First-principles data

Compound, Space group, Method, Remark, Result, experiment
MnO, "P63/mmc, hexagonal", r2SCAN+U, -, max. atomic moment 4.25 Bohr magnetons; J_s 0.00 T, "MnO (Fm-3m): ordered moment 5 μB (for Mn, neutron diffraction)"
ThCoNi4, "P-6m2, hexagonal", r2SCAN, -, max. atomic moment 1.41 Bohr magnetons; J_s 0.33 T; absolute spin polarisation at the Fermi level 61 %; energy gain of the FM state over the most stable alternative spin configuration 10 meV per magnetic atom, -
Ag3CoF6, "C2/m, monoclinic", r2SCAN+U, -, max. atomic moment 3.08 Bohr magnetons; J_s 0.00 T; energy gain of the FM state over the most stable alternative spin configuration -5.1 meV per magnetic atom, -
FeCrO4, "Cmcm, orthorhombic", r2SCAN, -, max. atomic moment 3.69 Bohr magnetons; J_s 0.66 T; absolute spin polarisation at the Fermi level 100 %; energy gain of the FM state over the most stable alternative spin configuration 68 meV per magnetic atom, -
FeReO5, "P4/n, tetragonal", r2SCAN, -, max. atomic moment 3.62 Bohr magnetons; J_s 0.00 T; energy gain of the FM state over the most stable alternative spin configuration -151 meV per magnetic atom, -
Ag3MnF6, "C2/m, monoclinic", r2SCAN+U, the magnetic order is undecided, max. atomic moment 3.32 Bohr magnetons; J_s 0.00 T; energy gain of the FM state over the most stable alternative spin configuration 0.0 meV per magnetic atom, -
ScVO(BO3), "Pnma, orthorhombic", r2SCAN, -, max. atomic moment 2.15 Bohr magnetons; J_s 0.00 T; energy gain of the FM state over the most stable alternative spin configuration -34.7 meV per magnetic atom, -
Ba3CrO5, "I4/mcm, tetragonal", r2SCAN, -, max. atomic moment 1.46 Bohr magnetons; J_s 0.00 T; energy gain of the FM state over the most stable alternative spin configuration -2 meV per magnetic atom, -
LiTiF3, "Fddd, orthorhombic", r2SCAN+U, -, max. atomic moment 1.37 Bohr magnetons; J_s 0.00 T; energy gain of the FM state over the most stable alternative spin configuration -56 meV per magnetic atom, -
AlCrSbO6, P312, r2SCAN+U, -, max. atomic moment 1.74 Bohr magnetons; J_s 0.00 T; energy gain of the FM state over the most stable alternative spin configuration -4 meV per magnetic atom, -
CaFeVO5, "P-1, triclinic", r2SCAN, -, max. atomic moment 3.65 Bohr magnetons; J_s 0.00 T; energy gain of the FM state over the most stable alternative spin configuration -231 meV per magnetic atom, -
double perovskite Ca2FeWO6, "P21/c, monoclinic", PBE, -, max. atomic moment 3.43 Bohr magnetons; J_s 0.39 T; absolute spin polarisation at the Fermi level 100 %; energy gain of the FM state over the most stable alternative spin configuration 40 meV per magnetic atom, -
CsCeCdSe3, "Cmcm, orthorhombic", r2SCAN, -, max. atomic moment 1.02 Bohr magnetons; J_s 0.00 T; energy gain of the FM state over the most stable alternative spin configuration -1 meV per magnetic atom, -
Ba4YMn3O12, "R-3m, rhombohedral", r2SCAN+U, the magnetic order is undecided, max. atomic moment 2.54 Bohr magnetons; J_s 0.00 T; absolute spin polarisation at the Fermi level 0.0 %; energy gain of the FM state over the most stable alternative spin configuration -4 meV per magnetic atom, -
Eu2SiSe4, "I-42d, tetragonal", r2SCAN+rVV10, -, max. atomic moment 6.86 Bohr magnetons; J_s 0.74 T; energy gain of the FM state over the most stable alternative spin configuration 4 meV per magnetic atom, -
Cu3Cd(OH)6Cl2, "R-3m, rhombohedral", r2SCAN+rVV10, -, max. atomic moment 0.68 Bohr magnetons; J_s 0.00 T; energy gain of the FM state over the most stable alternative spin configuration -29 meV per magnetic atom, -